DFT results

## tetragonal La$_{2}$Rh$_{3}$ZnSn$_{4}$ (P$\bar{4}$m2)
r2SCAN results
formation energy from the elements: -0.73 eV/atom

## monoclinic Ba$_{3}$Co$_{2}$RuO$_{9}$ (Cm)
r2SCAN+U results
formation energy from the elements: -2.06 eV/atom

## monoclinic Ti$_{4}$Ni$_{3}$Cu (P2)
r2SCAN results
formation energy from the elements: -0.27 eV/atom

## monoclinic HoBr$_{2}$Cl (C2/m)
r2SCAN+rVV10 results
formation energy from the elements: -2.31 eV/atom